Simulation summary

Within optB88-vdW//r²SCAN+rVV10, the reaction O-H* + MoCl5 → O-MoCl4* + HCl at a full inhibitor layer of pinacolborane (bound by HBpin + H* → BC6H12O2* + H2; 2.8 per nm²), less one molecule per cell, on amorphous SiO2 with 4.1 OH per nm² (1.45 nm² cell) (remark: not checked against measurements; one patch of a glass that a learned potential made; the slab has a lower form) is found to have a transition-state energy (relative to the separated reactants) of 0.17 eV, an activation barrier (from the adsorbed state) of 1.15 eV, a shift of the transition-state energy by the inhibitor (inhibited less uninhibited surface, each at its best site) of 0.79 eV, a reaction energy (from the separated reactants to the adsorbed products) of -0.25 eV and a reaction energy (from the separated reactants to the separated products) of 0.21 eV.